HSE06 run on Rb4K4Ag4AsP3 in Cm finished: enthalpy of mixing ΔH_mix from the P21/m end members RbKAgP and RbKAgAs = 0.608 meV per atom
CAM-B3LYP run on Rb2K2Ag2AsP in Pm (remark: doubtful: it includes the strain energy of another functional's geometry) finished: enthalpy of mixing ΔH_mix from the P21/m end members RbKAgP and RbKAgAs = 0.592 meV per atom